First-principles data

Q: What does r²SCAN give for C migration along the Σ5 (310)[001] symmetric tilt grain boundary in fcc Au (remark: this method missed its lab check)?
A: The migration barrier of the interstitial C (along [001]) is 0.56 eV and the migration barrier of the interstitial C (along [1-30]) is 0.64 eV.

Task: estimate the r²SCAN result for C diffusing along the Σ11 (332)[1-10] STGB of fcc Cu (remark: this method missed its lab check).
Answer: migration barrier of the interstitial C (along [1-10]) 0.74 eV and migration barrier of the interstitial C (along [11-3]) 1.72 eV